Compound; Symmetry; Case; Method; Result
NbTaMo4; Cmmm; +4.5% shear strain between [100] and [001]; PBEsol; "density of states within about 0.2 eV of the Fermi level 0.451 states/eV per atom; energy relative to the unstrained cell 15.23 meV/atom; shear stress 6.659 GPa"
ordered PbHf0.5Zr0.5O3; P1; -; r2SCAN; formation energy -2.74 eV/atom